First-principles data

When the Cl_O defect in TaZnO3F [P-1] (2i site at (0.21, 0.38, 0.9), under the growth conditions most favorable for the defect) is calculated with r²SCAN with HSE06 band edges, the formation energy with Fermi level at valence band top (charge +1) is -2.61 eV, the formation energy with Fermi level at valence band top (charge 0) is 2.26 eV and the formation energy with Fermi level at valence band top (charge -1) is 8.05 eV.
When Li on Cd's site in CaCdSn2Se4 [P2/m] (in the growth that favours it most) is calculated with r²SCAN+rVV10 with HSE06 band edges (remark: Its formation energy is below zero at every Fermi level, so either the crystal takes up this defect in bulk, or a competing phase that would limit it isn't listed), the formation energy with Fermi level at valence band top (charge 0) is -0.17 eV and the formation energy with Fermi level at valence band top (charge -1) is -0.17 eV.
When the V_Ba defect in ZnBa2Sb2 [Ibam] (at the chemical potential limit most favorable to the defect) is calculated with r²SCAN+rVV10 with HSE06 band edges, the formation energy with Fermi level at valence band top (charge 0) is 1.94 eV, the formation energy with Fermi level at valence band top (charge -1) is 1.96 eV and the formation energy with Fermi level at valence band top (charge -2) is 2.04 eV.
We ran r²SCAN+rVV10 with HSE06 band edges on the Si_Al defect in AlMg2AgSe4 [I-42m] (at the chemical potential limit most favorable to the defect) and found that its formation energy with Fermi level at valence band top (charge +1) is -0.68 eV and its formation energy with Fermi level at valence band top (charge -1) is 4.35 eV.
We ran r²SCAN with HSE06 band edges on F vacancy in Al2GeO4F2 [Pnma] (in the growth that favours it most) (remark: further charges may be stable) and found that its formation energy with Fermi level at valence band top (charge +1) is -2.32 eV, its formation energy with Fermi level at valence band top (charge 0) is 3.07 eV and its formation energy with Fermi level at valence band top (charge -1) is 8.87 eV.
When the Dy_Ba defect in Ba8Al10O41B12 [P-1] (2i site at (0.3, 0.93, 0.85), under the growth conditions most favorable for the defect) is calculated with r²SCAN with HSE06 band edges, the formation energy with Fermi level at valence band top (charge +1) is -3.16 eV and the formation energy with Fermi level at valence band top (charge -1) is 8.14 eV.
When the H_i defect in AgBSe2 [I-42d] (at the chemical potential limit most favorable to the defect) is calculated with r²SCAN with HSE06 band edges, the formation energy with Fermi level at valence band top (charge +1) is 0.98 eV, the formation energy with Fermi level at valence band top (charge 0) is 2.06 eV and the formation energy with Fermi level at valence band top (charge -1) is 2.31 eV.
We ran r²SCAN with HSE06 band edges on the V_Al defect in AlSr2BaO4F [I4/mcm] (at the chemical potential limit most favorable to the defect) and found that its formation energy with Fermi level at valence band top (charge +3) is 0.91 eV, its formation energy with Fermi level at valence band top (charge +2) is 1.31 eV, its formation energy with Fermi level at valence band top (charge +1) is 2.36 eV, its formation energy with Fermi level at valence band top (charge 0) is 3.73 eV, its formation energy with Fermi level at valence band top (charge -1) is 5.40 eV and its formation energy with Fermi level at valence band top (charge -2) is 7.12 eV.
When the O_F defect in silver monofluorophosphate [C2/c] (at the chemical potential limit most favorable to the defect) is calculated with r²SCAN with HSE06 band edges (remark: further charges may be stable), the formation energy with Fermi level at valence band top (charge 0) is 0.52 eV and the formation energy with Fermi level at valence band top (charge -1) is 1.84 eV.
When the N_Te defect in ZrCu2Te3 [C2/m] (4i site at (0.08, 0, 0.82), under the growth conditions most favorable for the defect) is calculated with r²SCAN+rVV10 with HSE06 band edges, the formation energy with Fermi level at valence band top (charge 0) is 1.54 eV and the formation energy with Fermi level at valence band top (charge -1) is 1.56 eV.
We ran r²SCAN+rVV10 with HSE06 band edges on the H_i defect in SnAg2Se3 [Imm2] (at the chemical potential limit most favorable to the defect) and found that its formation energy with Fermi level at valence band top (charge +1) is 1.00 eV and its formation energy with Fermi level at valence band top (charge 0) is 1.05 eV.
We ran r²SCAN with HSE06 band edges on Li on Mg's site in Sr2MgMoO6 [I4/m] (in the growth that favours it most) and found that its formation energy with Fermi level at valence band top (charge -1) is 2.02 eV.